Calculated properties

Crystal, Case, Functional, Remark, "Minimum segregation energy over all sites, relative to a substitutional site in bulk RuAl (negative if bound) [eV]"
Mn_Ru substitution at the CSL Σ7 (321)[-111] symmetric tilt boundary in RuAl (CsCl structure), areal solute density 1/1.00 nm⁻², RPBE, not checked against measurements, -0.18